Simulation summary

Formula & Space group & System & Functional & Closest Ru···Ru contact [Å] & Closest Ru···Rh contact [Å] & Closest Rh···Rh contact [Å] \\
\hline
Rh & Fm$\bar{3}$m, cubic & random distribution of Ru on the Rh sublattice, defect-to-lattice-site ratio 25.0:100 & PBEsol & 2.58 & 2.61 & 2.63 \\